At the PBEsol level, CdHgS4Zn2 (I-42m) shows a lowest Γ-point phonon frequency excluding acoustic modes (imaginary reported as negative) of 50.30 1/cm.

At the PET-OMat-S (machine-learned potential) level, silicon carbide (C2/m) (uniaxially strained by -1.2% along [100]) shows a lowest Γ-point phonon frequency excluding acoustic modes (imaginary reported as negative) of 214.8 1/cm.

According to PBEsol, Al3BaMg (I-4m2) (uniaxial [100] strain of +2%, laterally clamped) has a lowest Γ-point phonon frequency excluding acoustic modes (imaginary reported as negative) of 103.6 1/cm.

At the rVV10 level, Hf2S4Se2Sn (Cm) shows a lowest Γ-point phonon frequency excluding acoustic modes (imaginary reported as negative) of 43.28 1/cm.

At the HSE06 level, MgBi4O8 (P-1) (+1% biaxial strain in the (001) plane) shows a lowest Γ-point phonon frequency excluding acoustic modes (imaginary reported as negative) of 30.73 1/cm.

At the HISS+SOC level, CsS3Si (P-1) (remark: doubtful: the cell's symmetry or starting geometry may have kept it from a lower structure) shows a lowest Γ-point phonon frequency excluding acoustic modes (imaginary reported as negative) of 52.58 1/cm.

According to rVV10, MgMoSe4 (C2/c) (+3% biaxial strain in (010), no Poisson relaxation) has a lowest Γ-point phonon frequency excluding acoustic modes (imaginary reported as negative) of -35.32 1/cm.

According to PBEsol, S2Se2Sn5Te (R3m) (+2.4% (10-10) biaxial strain) has a lowest Γ-point phonon frequency excluding acoustic modes (imaginary reported as negative) of -47.15 1/cm.